r2SCAN meta-GGA gives Hf4CuInC2 (space group P-6m2) a states at the Fermi level per eV per atom of its element (Hf 5d) of 0.77, a states at the Fermi level per eV per atom of its element (Cu 3d) of 0.15, a states at the Fermi level per eV per atom of its element (In 5s) of 0.027, a states at the Fermi level per eV per atom of its element (In 5p) of 0.20 and a states at the Fermi level per eV per atom of its element (C 2p) of 0.12.